Nb5Pd4As4 (I4/m), structure optimized with r2SCAN; r2SCAN + SOC + Boltzmann transport with a constant relaxation time (remark: the same calculation in r2SCAN missed its lab check on Hall coefficients for a constant mean free path); ordinary Hall coefficient R0 at 295 K in a weak field parallel to a (negative for electron-like carriers): 1.33 ×10⁻¹⁰ m³/C; normal Hall coefficient at 295 K in a weak magnetic field parallel to c (negative for n-type conduction): 13.6 ×10⁻¹⁰ m³/C; directional mean of the ordinary Hall coefficient for ωcτ ≪ 1 at 295 K (RH < 0 for electrons): 5.41 ×10⁻¹⁰ m³/C
C11b TaNi2, structure optimized with r2SCAN; r2SCAN + SOC + Boltzmann transport with a constant mean free path (remark: the same calculation in r2SCAN missed its lab check; the lattice has imaginary phonons at 295 K in one or more functionals); ordinary Hall coefficient R0 at 295 K in a weak field parallel to a (negative for electron-like carriers): 0.772 ×10⁻¹⁰ m³/C; normal Hall coefficient at 295 K in a weak magnetic field parallel to c (negative for n-type conduction): 1.26 ×10⁻¹⁰ m³/C; directional mean of the ordinary Hall coefficient for ωcτ ≪ 1 at 295 K (RH < 0 for electrons): 0.933 ×10⁻¹⁰ m³/C
LaRuSi3 (I4mm), structure optimized with r2SCAN; HSE06 + Boltzmann transport with a constant mean free path (remark: the same calculation in r2SCAN missed its lab check); ordinary Hall coefficient R0 at 295 K in a weak field parallel to a (negative for electron-like carriers): 1.02 ×10⁻¹⁰ m³/C; normal Hall coefficient at 295 K in a weak magnetic field parallel to c (negative for n-type conduction): 1.84 ×10⁻¹⁰ m³/C; directional mean of the ordinary Hall coefficient for ωcτ ≪ 1 at 295 K (RH < 0 for electrons): 1.30 ×10⁻¹⁰ m³/C
lanthanum aluminum germanide (I41md), structure optimized with r2SCAN; PBEsol + Boltzmann transport with a constant mean free path (remark: the same calculation in r2SCAN missed its lab check); ordinary Hall coefficient R0 at 295 K in a weak field parallel to a (negative for electron-like carriers): -8.90 ×10⁻¹⁰ m³/C; normal Hall coefficient at 295 K in a weak magnetic field parallel to c (negative for n-type conduction): -1.09 ×10⁻¹⁰ m³/C; directional mean of the ordinary Hall coefficient for ωcτ ≪ 1 at 295 K (RH < 0 for electrons): -6.30 ×10⁻¹⁰ m³/C
Zr2Cd (I4/mmm); r2SCAN + Boltzmann transport with electron-phonon scattering (remark: this method missed its lab check on Hall coefficients for a constant mean free path); ordinary Hall coefficient R0 at 295 K in a weak field parallel to a (negative for electron-like carriers): 9.54 ×10⁻¹⁰ m³/C; normal Hall coefficient at 295 K in a weak magnetic field parallel to c (negative for n-type conduction): 0.304 ×10⁻¹⁰ m³/C; directional mean of the ordinary Hall coefficient for ωcτ ≪ 1 at 295 K (RH < 0 for electrons): 6.46 ×10⁻¹⁰ m³/C; phonon-limited Hall mobility at 295 K from direction-averaged transport coefficients: 16 cm²/Vs
Y3Ni4B4C3 (I4/mmm), structure optimized with r2SCAN; r2SCAN + Boltzmann transport with a constant mean free path (remark: this method missed its lab check); ordinary Hall coefficient R0 at 295 K in a weak field parallel to a (negative for electron-like carriers): -6.13 ×10⁻¹⁰ m³/C; normal Hall coefficient at 295 K in a weak magnetic field parallel to c (negative for n-type conduction): -6.81 ×10⁻¹⁰ m³/C; directional mean of the ordinary Hall coefficient for ωcτ ≪ 1 at 295 K (RH < 0 for electrons): -6.35 ×10⁻¹⁰ m³/C
AlB2-type CaGa2, structure optimized with r2SCAN; r2SCAN + Boltzmann transport with a constant mean free path (remark: this method missed its lab check; the lattice has imaginary phonons at 295 K in one or more functionals; a component's sign depends on the scattering that is assumed); ordinary Hall coefficient R0 at 295 K in a weak field parallel to a (negative for electron-like carriers): 0.080 ×10⁻¹⁰ m³/C; normal Hall coefficient at 295 K in a weak magnetic field parallel to c (negative for n-type conduction): 8.56 ×10⁻¹⁰ m³/C; directional mean of the ordinary Hall coefficient for ωcτ ≪ 1 at 295 K (RH < 0 for electrons): 2.91 ×10⁻¹⁰ m³/C
SrRh2Ge2 (I4/mmm), structure optimized with r2SCAN; r2SCAN + Boltzmann transport with a constant mean free path (remark: this method missed its lab check; the mean Hall coefficient's sign depends on the scattering that is assumed; the bands' parts of the mean Hall coefficient nearly cancel, so unequal scattering could change even its sign); ordinary Hall coefficient R0 at 295 K in a weak field parallel to a (negative for electron-like carriers): 2.95 ×10⁻¹⁰ m³/C; normal Hall coefficient at 295 K in a weak magnetic field parallel to c (negative for n-type conduction): -10.0 ×10⁻¹⁰ m³/C; directional mean of the ordinary Hall coefficient for ωcτ ≪ 1 at 295 K (RH < 0 for electrons): -1.38 ×10⁻¹⁰ m³/C
magnesium plumbide (Pnma), r2SCAN-relaxed structure, b < a < c; LAK + Boltzmann transport with a constant relaxation time (remark: the same calculation in r2SCAN missed its lab check on Hall coefficients for a constant mean free path; a component's sign depends on the scattering that is assumed); ordinary Hall coefficient R0 at 295 K in a weak field parallel to a (negative for electron-like carriers): -3.12 ×10⁻¹⁰ m³/C; 295 K ordinary Hall coeff. (low field, B along b, − for electrons, + for holes): -15.1 ×10⁻¹⁰ m³/C; normal Hall coefficient at 295 K in a weak magnetic field parallel to c (negative for n-type conduction): -4.81 ×10⁻¹⁰ m³/C; directional mean of the ordinary Hall coefficient for ωcτ ≪ 1 at 295 K (RH < 0 for electrons): -7.69 ×10⁻¹⁰ m³/C
Ca2Pt2Cd (Immm), r2SCAN-optimized geometry with lattice parameters a < b < c; LAK + Boltzmann transport with a constant mean free path (remark: the same calculation in r2SCAN missed its lab check); ordinary Hall coefficient R0 at 295 K in a weak field parallel to a (negative for electron-like carriers): -0.862 ×10⁻¹⁰ m³/C; 295 K ordinary Hall coeff. (low field, B along b, − for electrons, + for holes): -2.23 ×10⁻¹⁰ m³/C; normal Hall coefficient at 295 K in a weak magnetic field parallel to c (negative for n-type conduction): -1.29 ×10⁻¹⁰ m³/C; directional mean of the ordinary Hall coefficient for ωcτ ≪ 1 at 295 K (RH < 0 for electrons): -1.46 ×10⁻¹⁰ m³/C
triclinic iridium ditelluride (P-1), r2SCAN-optimized geometry with lattice parameters a < b < c; LAK + Boltzmann transport with a constant relaxation time (remark: the same calculation in r2SCAN missed its lab check on Hall coefficients for a constant mean free path; without dispersion, so weakly bound layers or chains may lie too far apart; the mean Hall coefficient's sign depends on the scattering that is assumed; so anisotropic that a polycrystal's value can lie far from the mean); directional mean of the ordinary Hall coefficient for ωcτ ≪ 1 at 295 K (RH < 0 for electrons): 0.252 ×10⁻¹⁰ m³/C
D019 La3Al, structure optimized with r2SCAN; r2SCAN + SOC + Boltzmann transport with a constant mean free path (remark: the same calculation in r2SCAN missed its lab check; a component's sign depends on the scattering that is assumed); ordinary Hall coefficient R0 at 295 K in a weak field parallel to a (negative for electron-like carriers): -0.495 ×10⁻¹⁰ m³/C; normal Hall coefficient at 295 K in a weak magnetic field parallel to c (negative for n-type conduction): -2.34 ×10⁻¹⁰ m³/C; directional mean of the ordinary Hall coefficient for ωcτ ≪ 1 at 295 K (RH < 0 for electrons): -1.11 ×10⁻¹⁰ m³/C
C40 VSi2 (P6222), r2SCAN structure; LAK + Boltzmann transport with a constant mean free path (remark: the same calculation in r2SCAN missed its lab check); ordinary Hall coefficient R0 at 295 K in a weak field parallel to a (negative for electron-like carriers): -1.18 ×10⁻¹⁰ m³/C; normal Hall coefficient at 295 K in a weak magnetic field parallel to c (negative for n-type conduction): 2.27 ×10⁻¹⁰ m³/C; directional mean of the ordinary Hall coefficient for ωcτ ≪ 1 at 295 K (RH < 0 for electrons): -0.028 ×10⁻¹⁰ m³/C
L12 Cu3Au; r2SCAN + Boltzmann transport with electron-phonon scattering (remark: this method missed its lab check on Hall coefficients for a constant mean free path); low-field ordinary Hall constant at 295 K (positive if hole-like): 0.548 ×10⁻¹⁰ m³/C; 295 K carrier Hall mobility (phonon scattering only): 18 cm²/Vs
Zr3Cu4Si4 (Immm), r2SCAN-optimized geometry with lattice parameters a < b < c; HSE06 + Boltzmann transport with a constant mean free path (remark: the same calculation in r2SCAN missed its lab check); ordinary Hall coefficient R0 at 295 K in a weak field parallel to a (negative for electron-like carriers): -1.82 ×10⁻¹⁰ m³/C; 295 K ordinary Hall coeff. (low field, B along b, − for electrons, + for holes): 2.84 ×10⁻¹⁰ m³/C; normal Hall coefficient at 295 K in a weak magnetic field parallel to c (negative for n-type conduction): 6.96 ×10⁻¹⁰ m³/C; directional mean of the ordinary Hall coefficient for ωcτ ≪ 1 at 295 K (RH < 0 for electrons): 2.66 ×10⁻¹⁰ m³/C
rock-salt nickel hydride; r2SCAN + Boltzmann transport with electron-phonon scattering (remark: this method missed its lab check on Hall coefficients for a constant mean free path); low-field ordinary Hall constant at 295 K (positive if hole-like): -0.135 ×10⁻¹⁰ m³/C; 295 K carrier Hall mobility (phonon scattering only): 2.8 cm²/Vs